Calculated properties

* Cs2Ge4O9 (P6_3/m): r2SCANh cell volume per atom 15 Å³ per atom
* Cs6Cd6Te11 (Pbam): r2SCAN+rVV10 cell volume per atom 41 Å³ per atom
* TlBiHf2(BO3)4 (P-1): DFT-r2SCAN cell volume per atom 12 Å³ per atom
* Tl2InTaS2 (R3m): r2SCAN+rVV10 cell volume per atom 24 Å³ per atom
* ordered TcGa0.5Al0.5Ge0.5Si0.5 (P4mm): HSEsol cell volume per atom 13 Å³ per atom
* LaMoO4 (C2/c): r2SCAN+U cell volume per atom 14 Å³ per atom
* CuZnSi (P6_3/mmc): DFT-r2SCAN cell volume per atom 14 Å³ per atom
* Ti4NbCN4 (R3m): DFT-r2SCAN cell volume per atom 10 Å³ per atom
* Mg2HfB6 (P6/mmm): r2SCAN+rVV10 cell volume per atom 10 Å³ per atom
* FePd3 (P6_3/mmc): DFT-r2SCAN cell volume per atom 14 Å³ per atom
* BiHg2Te4 (P-3m1): r2SCAN+rVV10 cell volume per atom 35 Å³ per atom
* AuBSe2 (I-42d): r2SCAN+rVV10 cell volume per atom 19 Å³ per atom